First-principles data

We ran r²SCAN on cubic Y3Sn (Pm-3m, cubic) and found that its shear modulus is 35 GPa and its Young's modulus is 86 GPa.

We ran r2SCANh on tetragonal NiFe2O4 (P4_122, tetragonal) and found that its theoretical least direct gap is 2.94 eV, its density is 5.43 g/cm³ and its energy above competing phases is -39 meV/atom. In the lab, NiFe2O4 (trevorite, Fd-3m) shows a density of 5.37 g/cm³ (X-ray).

When monoclinic PtTiO4 (P2_1/c, monoclinic) (nonmagnetic calculation) is calculated with r²SCAN, the volume is 10.6 Å³ per atom.

When tetragonal LuYMn4 (I-4m2, tetragonal) (double counting: fixed, bands: pbesol, kelvin: 600) is calculated with PBEsol+DMFT at 600 K with a fixed double counting, paramagnetic, the paramagnet's gap by DMFT is 0.0 eV, the mass enhancement by DMFT is 2.64, the electronic heat capacity coefficient γ by DMFT, per formula unit is 59.7 mJ/(mol K²), the paramagnet's largest lasting local moment along one axis by DMFT is 1.35 μB and the largest instantaneous local moment along one axis by DMFT is 2.47 μB.

When trigonal YZnON (P3m1, trigonal) is calculated with HSE, the theoretical least direct gap is 3.44 eV and the theoretical band gap with spin-orbit coupling is 3.43 eV.

When trigonal AlMo2(BO3)3 (P-3, trigonal) is calculated with r2SCAN+U, the shear modulus is 103 GPa and the Young's modulus is 265 GPa.

We ran r²SCAN on BaCaS2 (R-3m) and found that its formation energy is -2.39 eV per atom.

We ran r²SCAN on tetragonal SrV4N4 (I4/m, tetragonal) and found that its formation energy is -1.19 eV per atom.